{"formula": "β-Ga2O3 (C2/m) with Re on 4.17% of the Ga sites (1.6×10²¹ cm⁻³)", "case": "periodic array of neutral dopants, site beside 6 O, at the undoped r2SCAN lattice, site symmetry m, no spin-orbit coupling", "xc": "r²SCAN", "remark": "not checked against measurements; dopant states pin the Fermi level, so the carrier count is an estimate", "Fermi level above the conduction band edge [eV]": 0.587}
{"formula": "Zn2SnO4 (P4122) with 6.25% Ga substitution for Zn (1.5×10²¹ cm⁻³)", "case": "periodic array of neutral dopants, site beside 6 O, at the undoped r2SCAN lattice, site symmetry 2, no spin-orbit coupling", "xc": "LAK on r2SCAN geometries", "remark": "not checked against measurements; another form is close in energy, and other methods may prefer it", "Fermi level above the conduction band edge (undoped host with as many electrons in rigid bands) [eV]": 1.361, "density of states at the Fermi level (undoped host with as many electrons in rigid bands) [per eV per cm³]": 2.2e+21}
{"formula": "F-43m InSb containing 9.0×10²⁰ cm⁻³ of Se_Sb defects (6.25% of Sb sites)", "case": "periodic array of neutral dopants, at the undoped r2SCAN+rVV10 lattice, no spin-orbit coupling", "xc": "HSE06 on r2SCAN geometries", "remark": "not checked against measurements", "Fermi level above the conduction band edge (undoped host with as many electrons in rigid bands) [eV]": 1.124, "density of states at the Fermi level (undoped host with as many electrons in rigid bands) [per eV per cm³]": 3.9e+21}